First-principles data

compound & symmetry & case & theory & remark & result \\
\hline
IrPS3Se & C2/m & - & r2SCAN+D3(BJ)-ATM+SOC & - & directionally averaged hole effective mass (harmonic mean) 1.235 m_e \\
Bi2Se3 & R-3c & (0001) surface, 6.5 Å film & HSEsol & - & conduction band minimum below the vacuum level 3.9 eV \\
orthorhombic Ti$_{5}$Ta$_{2}$Pd & Fmm2 & neutral Ti vacancy ($\mathrm{V_{Ti}}$) (site 1 of 3), 32-atom cell, from the pure elements & DFT-HSE06 & doubtful: it includes the strain energy of another functional's geometry & defect formation enthalpy ΔH$_{f}$ 1.7 eV \\
LuHOSe & P21/m & (010) surface, 7.8 Å film & DFT-HSE06 & - & calculated direct gap E$_{g}$,dir 3.828 eV \\